DFT results

compound  symmetry  system  functional  result
monoclinic Co2Cu5Ni5 intermetallic  #12  lattice parameters set to Co2Pt5Ni5 values  HSE06 hybrid DFT  calculated E_gap 0.00 eV
monoclinic WPS5  #15  -  MACE-MPA-0 (machine-learned potential)  average volume per atom 21.5 A^3/atom